Computed values

crystal & system & theory & shortest bond from adsorbate Rh to surface Rh [Å] & minimum bond length from adsorbed-species carbon to surface rhodium [Å] & r$_{max}$(Rh–C), adsorbate-internal bonds [Å] & longest C-C bond length in the adsorbate [Å] \\
\hline
Rh(cod)Cp adsorbed on Rh(211) precovered with 7.3 CO per nm² & 1.78 nm² cell, cod: 1,5-cyclooctadiene & rev-vdW-DF2 & 2.66 & 2.21 & 2.23 & 1.55 \\